r2SCAN meta-GGA predicts that AlRu2Sc [P4/mmm] has a mean Bader basin volume V_Bader of Sc of 9.2 Å3, a mean Bader basin volume V_Bader of Ru of 21.4 Å3 and a mean Bader basin volume V_Bader of Al of 7.0 Å3. HSE06 hybrid DFT gives FeCuBr3Cl [P1] a calculated band gap Eg of 2.08 eV. r2SCAN meta-GGA predicts that MnLaSi [P4/nmm] has a bulk modulus B0 of 61 GPa. r2SCAN meta-GGA gives Ni4Ti3Sc [R-3m] a saturation magnetization of 0.12 T and a degree of spin polarisation at the Fermi energy of 24 %. r2SCAN meta-GGA gives Pd14AlSn [P4/mmm] a DOS(EF) of 0.87 per eV per atom. r²SCAN+rVV10 predicts that InTaOI4 [C2] has a modulus of the tantalum nuclear quadrupole coupling e²Qq/h of 4985 MHz, a position of the highest-frequency peak in the tantalum NQR spectrum of 1068 MHz, an EFG tensor eigenvalue Vzz for O of -1.18 ×10²¹ V/m², a (Vxx − Vyy)/Vzz at the O site of 0.07, a modulus of the oxygen nuclear quadrupole coupling e²Qq/h of 0.729 MHz and a position of the highest-frequency peak in the oxygen NQR spectrum of 0.219 MHz. r2SCAN meta-GGA predicts that Ba3B2N4 [P212121] has a mean Bader basin volume V_Bader of Ba of 26.3 Å3, a mean Bader basin volume V_Bader of B of 3.5 Å3 and a mean Bader basin volume V_Bader of N of 22.1 Å3. r2SCAN meta-GGA gives LiBH2 [Cm] a r2SCAN band gap before spin-orbit correction of 2.76 eV.